Calculated properties

formula; symmetry; system; theory; remark; result; measured
Y3CSe2; P-3m1; (01-12) surface; r2SCAN+rVV10; -; work function φ 2.68 eV; -
KAg2NbSe4; Ama2, orthorhombic; -; r2SCAN+rVV10; -; magnetic moment 0.00 Bohr magnetons per atom; -
BaTi2O5; C2, monoclinic; -; r2SCAN, on the structure from r2SCAN+rVV10, of the electrons alone, at long wavelengths; -; "n (r²SCAN) 2.219; r²SCAN-calculated refractive index anisotropy Δn 0.067"; -
Mg2ZrSn; P4/mmm, tetragonal; -; DFT-r2SCAN; the magnetic order is undecided; "maximum local magnetic moment 0.21 Bohr magnetons; net magnetization 0.00 T; modulus of the electron spin polarization P(E_F) 0.00 %; magnetic energy difference ΔE = E_other − E_FM (lowest-energy other order) -1 meV per magnetic atom"; -
ScNiSi; Pnma; -; DFT-r2SCAN; -; bulk modulus K 142 GPa; -
SbTe2Se6; C2/m, monoclinic; -; r2SCAN+rVV10; -; "second-highest principal plasma energy divided by the highest 0.96; solar absorptance of a flat surface 53 %; T_vis (daylight, 10 nm thick film) 18 %; −ε_1/ε_2 at 633 nm 0.00; reflectivity at 633 nm 49 %; polarised reflectance contrast ΔR at 633 nm 6 points"; -
Sc4Ga4O11; P1, triclinic; -; Boltzmann equation in r2SCAN; -; "relative coherence contribution to the lattice thermal conductivity at 300 K (BTE, r2SCAN) 32.43 %; ratio of maximum to minimum directional lattice thermal conductivity at 300 K from the Boltzmann transport equation with the r2SCAN functional 1.23; lattice thermal conductivity along the least conductive direction at 300 K (BTE, r2SCAN) 2.53 W m⁻¹ K⁻¹; mean phonon Γ/ω at 300 K (r2SCAN BTE) 4.03 %; orientation-averaged phonon thermal conductivity at 300 K from r²SCAN Boltzmann transport calculations 2.84 W m⁻¹ K⁻¹; r2SCAN orientationally averaged lattice thermal conductivity κ_lat for 20 nm grains at 300 K 1.97 W m⁻¹ K⁻¹"; -
mullite-type Bi2Al4O9; -; -; G0W0@r2SCAN, before the exciton; -; theoretical QP gap E_g (G₀W₀, no e–h interaction) 4.81 eV; -
alpha-Cu3V2O8; P-1; element: O; harmonic phonons (r2SCAN+U, with PBEsol+U's Born charges); -; "r2SCAN+U frequency of the lowest zone-center optical mode (imaginary reported as negative) 64 cm⁻¹; ω_max(Γ) (r2SCAN+U, no LO-TO splitting) 916 cm⁻¹; lowest vibrational frequency among modes that double the unit cell (r2SCAN with Hubbard U, negative for an unstable mode) 51 cm⁻¹; frequency of the most unstable phonon mode from r²SCAN+U (negative, or 0 if all modes are stable) 0 cm⁻¹; maximum phonon frequency ω_max calculated with r²SCAN+U 966 cm⁻¹; average phonon frequency (r2SCAN+U) 381 cm⁻¹"; -
Rb2NaMnF6; I4/mmm, tetragonal; start: r²SCAN; spin-polarised G0W0@r2SCAN; -; lowest empty d level relative to the conduction band minimum (G0W0 on top of r²SCAN) 0.00 eV; -
HoPtSn; P-62m; -; phonons alone in r2SCAN, at 300 K; -; mean free path of conduction electrons at 300 K with the r2SCAN meta-GGA 11.3 nm; -
Y3Rh4Hg; R-3m, rhombohedral; (11-20) surface; DFT-r2SCAN; -; γ_surf 1.37 J/m²; -
Sr2Au5Zn5; Cmmm, orthorhombic; (011) surface; DFT-r2SCAN; -; γ_surf 0.89 J/m²; -
Mg3V2O8; Cmce, orthorhombic; -; DFT-r2SCAN; -; magnetic moment 0.00 Bohr magnetons per atom; -
Ag2Te3; Fdd2, orthorhombic; -; r2SCAN+rVV10; -; atomic volume 26.4 Å³ per atom; -
Hf3MoC4; R-3m, rhombohedral; -; DFT-r2SCAN; -; "D_calc 11.88 g cm⁻³; energy relative to competing phases 64 meV/atom; cohesive energy 7.70 eV atom⁻¹; N(E_F) 0.21 per eV per atom"; -
Hf2Pt3; Cmcm, orthorhombic; -; r2SCAN+rVV10, for the best-conducting or the mean polarisation; above a zero of ε1 at 1.78 eV that is too damped to count; lowest plasmon excitation energy (polarization-averaged or polarized along the best-conducting direction) 12.72 eV; -
hexagonal perovskite Ba3NiIr2O9; -; double counting: following, kelvin: 600; r2SCAN+DMFT at 600 K; -; magnetic-ion contribution to the states at the poorer edge of the DMFT gap (0 if there is no gap or a wide band sets it) 0.00 %; -
spinel MgCr2O4; -; -; DFT-r2SCAN; -; "D_calc 4.42 g cm⁻³; energy relative to competing phases -48 meV/atom; cohesive energy 5.50 eV atom⁻¹"; density 4.4 g/cm³ (spinel)
Zn4SeS3; Pmm2; temperature: 600, bands: hse06, carriers: holes, doping: 19; AMSET without the carriers' screening of phonons (r2SCAN's bands fitted to HSE06's, with spin-orbit coupling); -; "Seebeck coefficient calculated with AMSET at 600 K and a hole concentration of 10¹⁹ cm⁻³ 391 μV/K; maximum p-type power factor at 600 K from AMSET 6.8 μW/(cm K²); peak thermoelectric power factor (PF) for holes along the most favorable axis calculated with AMSET at 600 K 10.5 μW/(cm K²); p-type power factor anisotropy at 600 K (AMSET, best-axis peak over worst-axis value at the same doping) 3.5; p-type zT_max at 600 K for an assumed κ_lat 0.30"; -
Mn5O8; C2/m, monoclinic; -; DFT-r2SCAN; without LO-TO splitting; highest Γ-point phonon frequency 688 cm⁻¹; -
BeGa2O4; Pnma, orthorhombic; -; r2SCAN+U; -; magnetic moment 0.00 Bohr magnetons per atom; -
zinc-blende BeS; -; -; DFT-HSE06; -; theoretical energy gap 4.07 eV; band gap 5.5 eV
Sc2HfS4; Cmmm; -; anisotropic Eliashberg theory in r2SCAN; -; anisotropic Eliashberg T_c (r2SCAN) 5.4 K; -
Zr3ON; R-3, rhombohedral; -; DFT-r2SCAN; -; phonon-limited resistivity at 300 K along the most conductive direction (r2SCAN, with any spin-orbit correction) 54.20 μΩ cm; -
Sc5Bi4Se; I4/mmm, tetragonal; -; Eliashberg theory (on r2SCAN's linear response, with PBEsol's spin-orbit correction); -; "Sommerfeld coefficient γ (r2SCAN, SOC-corrected where applicable) 10.83 mJ/(mol K²); anisotropic Migdal–Eliashberg critical temperature T_c (r²SCAN, SOC-corrected where applicable) 7.5 K; electron-phonon coupling strength 0.42; r2SCAN London penetration depth λ_L in the clean limit, including any SOC correction 96 nm; r2SCAN λ⟨ω²⟩ with spin-orbit correction where applied 74 meV²; ω_log (r2SCAN, with any SOC correction) 10.3 meV"; -
AgCuAl2Te4; I-4, tetragonal; (132) surface; DFT-r2SCAN; -; γ_surf 0.47 J/m²; -
FeGa2Al6; P-62m, hexagonal; -; r2SCAN+rVV10; -; magnetic moment 0.00 Bohr magnetons per atom; -
MnFeSn; P-3m1, trigonal; -; DFT-r2SCAN; -; "D_calc 8.15 g cm⁻³; energy relative to competing phases 142 meV/atom; cohesive energy 3.61 eV atom⁻¹; N(E_F) 0.49 per eV per atom"; -
Ba2Ta2O7; Cmcm; (010) surface; DFT-r2SCAN; -; VBM depth below vacuum 7.08 eV; -
La2MgNi9; R3m, rhombohedral; -; DFT-r2SCAN; -; atomic volume 14.3 Å³ per atom; -
TiAl3C3; P6_3/mmc, hexagonal; -; G0W0@r2SCAN; -; "hot-electron lifetime at 2 eV (G0W0) 2.72 fs; G0W0 electron inelastic mean free path at 2 eV 0.6 nm; G0W0 electron inelastic mean free path at 5 eV 1.1 nm; quasihole lifetime at 2 eV from one-shot GW 17.4 fs; hole IMFP at 2 eV (G0W0) 6.0 nm"; -